Computed values

According to r²SCAN on HSE06 geometries, vanadium incorporated on the Si sublattice neighboring antisite C on the Si sublattice in 4H-SiC (4H polytype, charge 0, spin 1/2, on the quasi-cubic site of Si and the quasi-cubic site of Si, about C1 symmetry, nucleus: C with 3 Si at 1.87 to 1.88 Å and 1 V at 1.99 Å, 1.99 Å from the atom with the most spin) has a site spin magnetisation (Voronoi-cell integration) of -0.009 electrons.
According to r²SCAN on HSE06 geometries, F on O's site next to N on O's site in HfZrO4 (Pc) (polar orthorhombic phase, Hf and Zr in alternate (001) planes, charge -1, spin 1/2, on the O site with 1 Hf and 2 Zr at a mean 2.11 Å and the O site with 2 Hf and 2 Zr at a mean 2.19 Å, about C1 symmetry, nucleus: Zr with 7 O at 2.08 to 2.21 Å, 3.31 Å from the atom with the most spin) has a site spin magnetisation (Voronoi-cell integration) of 0.117 electrons.
At the DD-PBE0 on HSE06 geometries level, an O vacancy neighboring B incorporated on the Si sublattice (V_O–B_Si) in HfSiO4 (I4_1/amd) (charge 0, spin 1/2, about Cs symmetry, nucleus: Si with 4 O at 1.62 to 1.63 Å, 3.6 Å from the atom with the most spin) shows a site spin magnetisation (Voronoi-cell integration) of 0.003 electrons.
According to DD-PBE0 on HSE06 geometries, Sn incorporated on the P sublattice (Sn_P) in zinc-blende GaP (F-43m) (charge +1, spin 1, about C3v symmetry, nucleus: P with 4 Ga at 2.34 to 2.38 Å, 3.88 Å from the atom with the most spin, mean of 6 alike) (remark: the ground state is unsure) has a site spin magnetisation (Voronoi-cell integration) of 0.069 electrons.
According to DD-PBE0 on HSE06 geometries, W incorporated on the Hf sublattice neighboring C incorporated on the O sublattice (W_Hf–C_O) in monoclinic HfO2 (P2_1/c) (charge -2, spin 1, on the O site with 4 Hf at a mean 2.20 Å, about C1 symmetry, nucleus: Hf with 7 O at 2.02 to 2.31 Å, 3.29 Å from the atom with the most spin) has a site spin magnetisation (Voronoi-cell integration) of 0.002 electrons.
According to DD-PBE0 on HSE06 geometries, Zn incorporated on the Al sublattice neighboring La incorporated on the Al sublattice (Zn_Al–La_Al) in alpha-Al2O3 (R-3c) (charge 0, spin 1/2, about C1 symmetry, nucleus: Al with 6 O at 1.85 to 1.98 Å, 1.85 Å from the atom with the most spin) has a site spin magnetisation (Voronoi-cell integration) of -0.006 electrons.
At the r²SCAN on HSE06 geometries level, Y incorporated on the Al sublattice neighboring Ti incorporated on the Al sublattice (Y_Al–Ti_Al) in wurtzite AlN (charge -1, spin 1, about Cs symmetry, nucleus: Ti with 5 N at 2.04 to 2.69 Å, part of the defect and with the most spin) shows a site spin magnetisation (Voronoi-cell integration) of 1.450 electrons.
According to HSE06, Os on Sn's site in rutile SnO2 (P42/mnm) (charge +3, spin 1/2, about D2h symmetry, nucleus: Sn with 6 O at 2.03 to 2.18 Å, 3.24 Å from the atom with the most spin, mean of 2 alike) has a site spin magnetisation (Voronoi-cell integration) of 0.019 electrons, a s contribution to the site's PAW-sphere spin magnetisation of 0.011 electrons, a net p-electron spin within the atom's projector augmented-wave sphere of 0.012 electrons, a Nd↑ − Nd↓ in the atom's PAW sphere of 0.007 electrons and an atomic f spin population ρf (PAW sphere) of 0.001 electrons.
At the HSE06 level, C on Si's site next to Te on Si's site in diamond cubic Si (Fd-3m) (charge +1, spin 1/2, about C3v symmetry, nucleus: Si with 4 Si at 2.35 to 2.36 Å, 3.35 Å from the atom with the most spin, mean of 3 alike) (remark: sensitive to the k-mesh) shows a site spin magnetisation (Voronoi-cell integration) of 0.031 electrons, a s contribution to the site's PAW-sphere spin magnetisation of 0.003 electrons, a net p-electron spin within the atom's projector augmented-wave sphere of 0.011 electrons and a Nd↑ − Nd↓ in the atom's PAW sphere of 0.001 electrons.
At the DD-PBE0 on HSE06 geometries level, interstitial vanadium (V, which isn't a vacancy) in diamond-cubic Ge (Fd-3m) (at the measured lattice, charge +1, spin 2, about Td symmetry, nucleus: Ge with 4 Ge at 2.43 to 2.51 Å and 1 V at 2.57 Å, 2.57 Å from the atom with the most spin, mean of 4 alike) (remark: a mean over unlike nuclei or directions) shows a site spin magnetisation (Voronoi-cell integration) of 0.065 electrons.
At the HSE06 level, Ni on Ti's site in rutile TiO2 (P42/mnm) (charge -2, spin 1, about D2h symmetry, nucleus: Ti with 6 O at 1.87 to 2.00 Å, 3.54 Å from the atom with the most spin, mean of 4 alike) shows a site spin magnetisation (Voronoi-cell integration) of 0.009 electrons and a Nd↑ − Nd↓ in the atom's PAW sphere of 0.009 electrons.
According to r²SCAN on HSE06 geometries, an O vacancy neighboring F incorporated on the O sublattice (V_O–F_O) in A-type La2O3 (charge -1, spin 1, on the O site with 6 La at a mean 2.73 Å and the O site with 4 La at a mean 2.39 Å, about Cs symmetry, nucleus: La with 6 O at 2.31 to 2.75 Å and 1 F at 2.93 Å, 3.71 Å from the atom with the most spin) has a site spin magnetisation (Voronoi-cell integration) of 0.144 electrons.
According to HSE06, vanadium incorporated on the Zr sublattice in baddeleyite (ZrO2) (charge -2, spin 3/2, about C1 symmetry, nucleus: V with 6 O at 2.05 to 2.30 Å, part of the defect and with the most spin) has a site spin magnetisation (Voronoi-cell integration) of 2.689 electrons, a s contribution to the site's PAW-sphere spin magnetisation of 0.013 electrons, a net p-electron spin within the atom's projector augmented-wave sphere of 0.014 electrons and a Nd↑ − Nd↓ in the atom's PAW sphere of 2.599 electrons.
At the r²SCAN on HSE06 geometries level, interstitial H next to interstitial H in cubic Y2O3 (Ia-3) (charge -1, spin 1/2, about C3 symmetry, nucleus: Y with 6 O at 2.25 to 2.34 Å, 4.44 Å from the atom with the most spin, mean of 3 alike) (remark: this charge is never the stable one) shows a site spin magnetisation (Voronoi-cell integration) of 0.001 electrons.
According to DD-PBE0 on HSE06 geometries, Si on Ga's site next to interstitial H in zinc-blende GaAs (F-43m) (charge +1, spin 1/2, about C3v symmetry, nucleus: Ga with 4 As at 2.43 to 2.45 Å, 2.43 Å from the atom with the most spin, mean of 3 alike) (remark: this charge is never the stable one) has a site spin magnetisation (Voronoi-cell integration) of 0.005 electrons.
At the DD-PBE0 on HSE06 geometries level, vanadium (V, which isn't a vacancy) on Si's site in zinc-blende SiGe (F-43m) (an ordered alloy, charge -1, spin 1, about Td symmetry, nucleus: Ge with 3 Si at 2.38 to 2.39 Å and 1 V at 2.47 Å, 2.47 Å from the atom with the most spin, mean of 4 alike) shows a site spin magnetisation (Voronoi-cell integration) of -0.026 electrons.
At the r²SCAN on HSE06 geometries level, a substitutional W atom (W_C) in C (Fd-3m) (charge +1, spin 1/2, about D2d symmetry, nucleus: C with 4 C at 1.50 to 1.56 Å, 2.61 Å from the atom with the most spin, mean of 8 alike) shows a site spin magnetisation (Voronoi-cell integration) of 0.020 electrons.
According to DD-PBE0 on HSE06 geometries, Ge incorporated on the Si sublattice neighboring Ge incorporated on the Si sublattice (Ge_Si–Ge_Si) in β-Si3N4 (charge -1, spin 1/2, about C1 symmetry, nucleus: Si with 4 N at 1.65 to 1.74 Å, 3.02 Å from the atom with the most spin) (remark: this charge is never the stable one) has a site spin magnetisation (Voronoi-cell integration) of 0.029 electrons.